DFT results

Task: estimate the GGA-PBE result for a NiSi₂Ti(100) slab (Pmn2₁) (7.6 Å slab).
Answer: surface energy per unit area 1.35 J/m²

Task: estimate the MEAM (force field) result for the (110) surface of B2 NiMn (Pm-3m) (12.2 Å film).
Answer: surface energy per unit area 1.04 J/m²

Q: What does SevenNet-l3i5+D3(BJ) (machine-learned potential) give for Ba₃Nb₂O₁₅Sr₂Ta₂ (P3m1)?
A: The Γ-point frequency of the computational cell's topmost phonon branch is 839.0 cm⁻¹.

Task: estimate the PBE+D3(BJ) result for a nanosheet of I₂O₆S (C2/c) (thickness 1 layer).
Answer: calculated lowest direct band-gap energy E_dir 2.267 eV

Q: What does GGA-PBEsol give for substitutional iodine on the tellurium site (next to 1 Hf and 2 Zr) in a sheet of HfNbTe₆Zr (1-in-18 replacement) (remark: doubtful)?
A: The substitution energy is -0.41 eV.

Task: estimate the MACE-MPA-0 (machine-learned potential) result for a NiAs-type CuSn(112̄0) slab (8.2 Å slab).
Answer: surface energy per unit area 0.68 J/m²

Q: What does LDA give for substitutional lithium on the nickel site in CoFe₂Ni (P4/mmm) (doped with 25% lithium) (remark: doubtful)?
A: The density of states within about 0.4 eV of the Fermi energy is 1.188 states/eV per atom.

Q: What does EAM (force field) give for a L10 NiPd(110) slab (5.6 Å slab)?
A: The surface energy per unit area is 1.64 J/m².